r2SCAN and r2SCAN+rVV10 gives BaCaMgBi2 in Cmc21 (remark: signs depend on the cell's orientation) an ionic part of the EO coefficient r$_{33}$ of 2.27 pm/V, an ionic part of the EO coefficient r$_{51}$ of 0.02 pm/V, an ionic part of the EO coefficient r$_{42}$ of -0.09 pm/V, an ionic part of the EO coefficient r$_{13}$ of -0.31 pm/V and an ionic part of the EO coefficient r$_{23}$ of -0.06 pm/V. r2SCAN and r2SCAN+rVV10 predicts that CrO3 in Ama2 (remark: signs depend on the cell's orientation) has an ionic part of the EO coefficient r$_{51}$ of -1.00 pm/V, an ionic part of the EO coefficient r$_{13}$ of 0.53 pm/V, an ionic part of the EO coefficient r$_{42}$ of 1.04 pm/V, an ionic part of the EO coefficient r$_{33}$ of 0.25 pm/V and an ionic part of the EO coefficient r$_{23}$ of 0.19 pm/V. r2SCAN and r2SCAN+rVV10 gives Cu2CrS4 in I-42m (remark: signs depend on the cell's orientation) an ionic part of the EO coefficient r$_{41}$ of 0.65 pm/V and an ionic part of the EO coefficient r$_{63}$ of 0.27 pm/V. r2SCAN gives InCuSiS$_4$ in I$\bar{4}$ (remark: signs depend on the cell's orientation) an ionic part of the EO coefficient r$_{51}$ of -0.01 pm/V, an ionic part of the EO coefficient r$_{13}$ of 0.21 pm/V, an ionic part of the EO coefficient r$_{63}$ of -1.76 pm/V and an ionic part of the EO coefficient r$_{41}$ of -1.41 pm/V. r2SCAN predicts that Cu$_2$SrGeS$_4$ in P3$_2$21 (remark: signs depend on the cell's orientation) has an ionic part of the EO coefficient r$_{11}$ of -0.60 pm/V and an ionic part of the EO coefficient r$_{41}$ of 0.18 pm/V. r2SCAN and r2SCAN+rVV10 gives ordered AgAlTe$_{1.5}$Se$_{0.5}$ in C2 (remark: signs depend on the cell's orientation) an ionic part of the EO coefficient r$_{43}$ of -0.62 pm/V, an ionic part of the EO coefficient r$_{32}$ of -0.59 pm/V, an ionic part of the EO coefficient r$_{63}$ of -0.54 pm/V, an ionic part of the EO coefficient r$_{12}$ of 0.54 pm/V, an ionic part of the EO coefficient r$_{52}$ of -0.37 pm/V and an ionic part of the EO coefficient r$_{61}$ of 0.38 pm/V. r2SCAN and r2SCAN+rVV10 predicts that AlPSe$_3$S in P1 (remark: signs depend on the cell's orientation) has an ionic part of the EO coefficient r$_{52}$ of -1.12 pm/V, an ionic part of the EO coefficient r$_{41}$ of -0.92 pm/V, an ionic part of the EO coefficient r$_{63}$ of -0.47 pm/V, an ionic part of the EO coefficient r$_{51}$ of 0.88 pm/V, an ionic part of the EO coefficient r$_{11}$ of 0.68 pm/V and an ionic part of the EO coefficient r$_{22}$ of 0.21 pm/V. r2SCAN and r2SCAN+rVV10 predicts that magnesium selenide (MgSe) in R3m (remark: signs depend on the cell's orientation) has an ionic part of the EO coefficient r$_{33}$ of 1.11 pm/V, an ionic part of the EO coefficient r$_{13}$ of -0.45 pm/V, an ionic part of the EO coefficient r$_{22}$ of 0.19 pm/V and an ionic part of the EO coefficient r$_{51}$ of -0.39 pm/V. r2SCAN predicts that BiMg2AlO6 in R3 (remark: signs depend on the cell's orientation) has an ionic part of the EO coefficient r$_{13}$ of 3.42 pm/V, an ionic part of the EO coefficient r$_{22}$ of 0.01 pm/V, an ionic part of the EO coefficient r$_{11}$ of -0.09 pm/V, an ionic part of the EO coefficient r$_{51}$ of 0.25 pm/V, an ionic part of the EO coefficient r$_{33}$ of 2.11 pm/V and an ionic part of the EO coefficient r$_{41}$ of 0.03 pm/V. r2SCAN and r2SCAN+rVV10 gives LiTcO4·3H2O in P63mc (remark: signs depend on the cell's orientation) an ionic part of the EO coefficient r$_{13}$ of -0.27 pm/V, an ionic part of the EO coefficient r$_{33}$ of 0.57 pm/V and an ionic part of the EO coefficient r$_{51}$ of 0.30 pm/V. r2SCAN predicts that PtCaTeO$_6$ in P312 (remark: signs depend on the cell's orientation) has an ionic part of the EO coefficient r$_{22}$ of -0.12 pm/V and an ionic part of the EO coefficient r$_{41}$ of -0.09 pm/V. r2SCAN predicts that LiNbO3-type magnesium metastannate (remark: signs depend on the cell's orientation) has an ionic part of the EO coefficient r$_{13}$ of -2.40 pm/V, an ionic part of the EO coefficient r$_{22}$ of -0.08 pm/V, an ionic part of the EO coefficient r$_{33}$ of -1.20 pm/V and an ionic part of the EO coefficient r$_{51}$ of -0.06 pm/V. r2SCAN predicts that CrZn$_3$N$_4$ in Pmn2$_1$ (remark: signs depend on the cell's orientation) has an ionic part of the EO coefficient r$_{23}$ of -0.32 pm/V, an ionic part of the EO coefficient r$_{42}$ of 0.11 pm/V, an ionic part of the EO coefficient r$_{13}$ of -0.57 pm/V, an ionic part of the EO coefficient r$_{51}$ of -0.52 pm/V and an ionic part of the EO coefficient r$_{33}$ of -1.13 pm/V. r2SCAN and r2SCAN+rVV10 gives SrP in P$\bar{6}$2m (remark: signs depend on the cell's orientation) an ionic part of the EO coefficient r$_{11}$ of -0.03 pm/V. r2SCAN predicts that alpha-tellurium dioxide in P4$_1$2$_1$2 (remark: signs depend on the cell's orientation) has an ionic part of the EO coefficient r$_{41}$ of -0.51 pm/V. r2SCAN predicts that hexagonal strontium aluminate in P6$_3$ (remark: signs depend on the cell's orientation) has an ionic part of the EO coefficient r$_{41}$ of 0.51 pm/V, an ionic part of the EO coefficient r$_{33}$ of -0.46 pm/V, an ionic part of the EO coefficient r$_{13}$ of -0.21 pm/V and an ionic part of the EO coefficient r$_{51}$ of 0.23 pm/V. r2SCAN predicts that WTaCa$_2$N$_5$ in Cmc2$_1$ (remark: signs depend on the cell's orientation) has an ionic part of the EO coefficient r$_{33}$ of -2.26 pm/V, an ionic part of the EO coefficient r$_{51}$ of 1.61 pm/V, an ionic part of the EO coefficient r$_{23}$ of -3.02 pm/V, an ionic part of the EO coefficient r$_{42}$ of 1.02 pm/V and an ionic part of the EO coefficient r$_{13}$ of -1.68 pm/V. r2SCAN and r2SCAN+rVV10 gives WMoSe4 in P-6m2 (remark: signs depend on the cell's orientation) an ionic part of the EO coefficient r$_{22}$ of 0.10 pm/V. r2SCAN predicts that PtMgO$_3$ in R3c (remark: signs depend on the cell's orientation) has an ionic part of the EO coefficient r$_{33}$ of -1.28 pm/V, an ionic part of the EO coefficient r$_{22}$ of 0.02 pm/V, an ionic part of the EO coefficient r$_{51}$ of -0.27 pm/V and an ionic part of the EO coefficient r$_{13}$ of -1.01 pm/V. r2SCAN predicts that ordered CuGa$_{0.75}$Al$_{0.25}$Se$_2$ in P1 (remark: signs depend on the cell's orientation) has an ionic part of the EO coefficient r$_{21}$ of 0.49 pm/V, an ionic part of the EO coefficient r$_{31}$ of -0.47 pm/V, an ionic part of the EO coefficient r$_{62}$ of 0.41 pm/V, an ionic part of the EO coefficient r$_{53}$ of -0.40 pm/V, an ionic part of the EO coefficient r$_{63}$ of 0.39 pm/V and an ionic part of the EO coefficient r$_{41}$ of 0.35 pm/V. r2SCAN and r2SCAN+rVV10 predicts that SnNaP in P6$_3$mc (remark: signs depend on the cell's orientation) has an ionic part of the EO coefficient r$_{33}$ of -0.51 pm/V, an ionic part of the EO coefficient r$_{13}$ of -0.24 pm/V and an ionic part of the EO coefficient r$_{51}$ of 0.04 pm/V. r2SCAN and r2SCAN+rVV10 predicts that ordered W$_{0.75}$Mo$_{0.25}$SeS in P$\bar{6}$m2 (remark: signs depend on the cell's orientation) has an ionic part of the EO coefficient r$_{22}$ of 0.02 pm/V. r2SCAN predicts that WSrON$_2$ in Pca2$_1$ (remark: signs depend on the cell's orientation) has an ionic part of the EO coefficient r$_{33}$ of -9.23 pm/V, an ionic part of the EO coefficient r$_{51}$ of -8.21 pm/V, an ionic part of the EO coefficient r$_{42}$ of -8.03 pm/V, an ionic part of the EO coefficient r$_{13}$ of 7.86 pm/V and an ionic part of the EO coefficient r$_{23}$ of 1.59 pm/V. r2SCAN predicts that lanthanum zirconate (La$_2$Zr$_2$O$_7$) in Cmc2$_1$ (remark: signs depend on the cell's orientation) has an ionic part of the EO coefficient r$_{13}$ of 4.03 pm/V, an ionic part of the EO coefficient r$_{23}$ of 3.53 pm/V, an ionic part of the EO coefficient r$_{51}$ of 0.31 pm/V, an ionic part of the EO coefficient r$_{33}$ of 0.45 pm/V and an ionic part of the EO coefficient r$_{42}$ of 0.02 pm/V.